Calculated properties

Within BLYP, Cr3Si in Pm-3n (-3% biaxial strain in the (111) plane, other dimensions held) is found to have an electronic DOS in a window of about ±0.2 eV centered on the Fermi energy of 0.681 states/eV per atom, an energy difference ΔE with respect to the unstrained lattice of 38.02 meV per atom and an avg. in-plane stress (+ = tension) of -18.69 GPa.